Computed values

| formula | space group | system | functional | remark | result |
|---|---|---|---|---|---|
| third intermediate in the aqueous cleavage of the Ge-N bond of GeF3-NHGe(OH)3 (a cluster model of the oxidised surface of a nitride of Ge) by HF | - | 3 further explicit waters, etchant at 1 mol/L, associative path; at this point: adduct | ωB97M-V/SMD//B3LYP-D4 | - | Wiberg bond order between the central Ge and the leaving N 0.48; IAO charge on the central Ge atom 1.86 e; IAO partial charge of the leaving nitrogen atom -0.89 e; Wiberg bond order (WBO) of the new germanium–oxygen bond 0.77 |
| a-In2O3 | - | O atom (bonded to 3 In; 3.60 Å from the defect) at an O vacancy holding one H (charge +1; as H on metal; the missing O was bonded to 4 In; nearest metals In at 2.2 Å, In at 2.3 Å, In at 2.3 Å, In at 2.6 Å and In at 3.9 Å) | LAK on r2SCAN geometries | such values missed their lab check; a learned potential made the glass | C_Q(¹⁷O) 4.51 MHz |
| rhombohedral bismuth selenide | R-3m | vanadium dopant on a Bi site | r2SCAN+rVV10 with HSE06 band edges | such peaks were too low in GaN; this method missed its lab check on levels | vertical emission energy for radiative hole capture by the -1 state 0.40 eV |
| gas-phase reaction SiHF3 + H2 → SiH2F2 + HF | - | - | transition-state theory with Eckart tunneling on ωB97M-V//ωB97X-D3(BJ) | this method missed its lab check on rates | log10 of the fraction of collisions leading to reaction at 100 °C (high-pressure limit) -38.2; log10 of the fraction of collisions leading to reaction at 200 °C (high-pressure limit) -30.8; log10 of the fraction of collisions leading to reaction at 300 °C (high-pressure limit) -25.9; log10 of the fraction of collisions leading to reaction at 400 °C (high-pressure limit) -22.4 |
| post-reaction complex of the gas-phase protolysis WH3(O)F + H2 → WH4(O) + HF | - | singlet | r2SCAN-D4//ωB97X-D3(BJ) | not checked against measurements | enthalpy change from the free reactants at 298 K 137.7 kJ mol⁻¹ |
| Al(111) (clean surface) | - | surface Al atom (bonded to 9 Al, and to Co of the adsorbate; 0.1 Å above the adsorbate-free surface's top heavy atom) beside the adsorbed product of the step Co(C5H5)(CO)* → Co(C5H5)* + CO* (earlier: CoCp(CO)2 dissociates at its bond to CO), coverage 0.91 per nm² | r2SCAN ΔSCF on r2SCAN+rVV10 geometries | its lab check passed, but had no case like this; the product may have lower forms | Al 2p3/2 core-level binding energy (CLBE, Fermi-level reference, aligned to one measured peak) 72.75 eV; Al 2p3/2 chemical shift referenced to the substrate's own Al 2p3/2 line 0.10 eV; Al 2p3/2 core-level shift excluding final-state screening, relative to the same line of the substrate 0.12 eV; final-state contribution to the Al 2p3/2 core-level shift relative to the substrate peak -0.02 eV |
| clean anatase TiO2(101) surface | - | C atom (in C2H6N; bonded to 3 H and N; one of 4 alike) of the adsorbed product of the step Hf(NMe2)3* → Hf(NMe2)2* + NMe2* (earlier: Hf(NMe2)4 dissociates at its bond to NMe2), coverage 0.86 per nm² | PBEsol ΔSCF on r2SCAN+rVV10 geometries | not checked against measurements; the product may have lower forms | core-level C 1s binding-energy shift relative to C bonded to 3 H and N in gaseous Hf(NMe2)4, a mean over 8 such atoms -0.36 eV |
| fluorinated m-HfO2(001) with 7.6 bridging F/nm² | - | C atom (bonded to 3 H and C; C-C 1.54 Å) of intact adsorbed ZnEt2, coverage 0.95 per nm² | PBEsol ΔSCF on r2SCAN+rVV10 geometries | its lab check passed, but had no case like this; one of several forms of this termination; the surface is metastable, as it has a lower form | binding energy E_b of the carbon 1s level with respect to the vacuum level of the surface without adsorbates (calibrated to one measured line) 289.89 eV |
| non-crystalline In–Ga–Zn oxide with [In]:[Ga]:[Zn] = 2:1:3 | - | Zn atom (bonded to 4 O; 3.00 Å from the defect) (the higher in coupling of 2 such) at interstitial H (charge -1; as a hydroxyl; nearest metals In at 2.5 Å, In at 2.5 Å, Zn at 2.9 Å, In at 2.9 Å and Zn at 3.0 Å) | HSE06 on r2SCAN geometries | such values missed their lab check; a learned potential made the glass; metals trap two of the electrons, and in HSE06 such forms are almost never as stable as charge +1; includes a lasting rearrangement of the glass | ⁶⁷Zn quadrupole coupling constant (C_Q) 27.9 MHz |
| regular Si atom (as a self-trapping site) near the interface of La-doped HfO2/SiO2 on Si(001) | - | 1.6 Å into the amorphous SiO2 from interface 2, the first interface of SiO2 with HfO2, at a site bonded to 4 O | HSE | one site in one model | net spin polarization N↑ − N↓ in charge state 0 0.00 μB |
| RuTi | Pm-3m | Na diffusing by the vacancy mechanism, on Ru's site, paired with a vacancy of Ru | optB86b-vdW on r2SCAN geometries | the same calculation in r2SCAN missed its lab check; an upper bound | diffusion activation energy at constant vacancy concentration 3.84 eV |
| beta-gallium oxide | - | Ti–vacancy complex (Ti(Ga)–V(Ga)), charge +1, spin 1/2, on the Ga site with 4 O at a mean 1.84 Å and the Ga site with 4 O at a mean 1.84 Å, about C2 symmetry | DD-PBE0 on HSE06 geometries | the ground state is unsure; may be spin-contaminated | total spin population on the Ga atoms -0.01 electrons; total spin population on the O atoms 0.98 electrons; total spin population on the Ti atoms 0.03 electrons |
| amorphous In-Ga-O with In:Ga = 1:5 | - | O atom (bonded to 3 Ga; 3.07 Å from the defect) at interstitial H (charge +1; as a hydroxyl; nearest metals Ga at 2.3 Å, In at 2.4 Å, Ga at 2.5 Å, In at 2.7 Å and Ga at 2.8 Å) | r²SCAN | not checked against measurements; a learned potential made the glass; without the cell's charged background, about 0.2 eV higher per unit of positive charge; with the core hole its sign may differ | initial-state ΔBE(O 1s) vs. the O mean in the defect-free film -0.14 eV; initial-state O 1s core-level shift (CLS) from the same atom's binding energy in the pristine structure 0.18 eV |
| third transition state in the aqueous cleavage of the Si-Si bond of Si(OH)-Si at a corner of a ten-atom cage cut from silicon and capped with H, as on a (111) face (a cluster model of silicon) by water (helped by H3PO4) | - | 3 further explicit waters, etchant at 1 mol/L, associative path; at this point: 2 H transfers | ωB97M-V/SMD//B3LYP-D4 | - | IAO charge on the central Si atom 1.08 e; IAO partial charge of the leaving silicon atom -0.14 e |
| trimolybdenum silicide (Mo3Si) | Pm-3n | freestanding 0.43-nm-diameter nanowire oriented along the [110] direction, 7 atoms per repeat, as Mo5Si2, 300 K, current along the wire | RPBE on rescaled r2SCAN geometries | not checked against measurements; functionals differ widely on its moments | ballistic conductance at -0.2 eV relative to the Fermi level 0.0388 G₀; ballistic conductance at -0.1 eV relative to the Fermi level 0.0008 G₀; ballistic conductance at +0.1 eV relative to the Fermi level 0.0009 G₀; ballistic conductance at +0.2 eV relative to the Fermi level 0.0408 G₀ |
| Be_Zr in a-Ru50Zr50 | - | mean over sites | r²SCAN | not checked against measurements; a learned potential made the glass; only 1 site gave a value; sites were chosen for an easy hop of the host's atom | energy gained on bringing a Zr vacancy from far away to a neighbouring site -0.16 eV; migration barrier into a neighboring Zr vacancy 0.23 eV |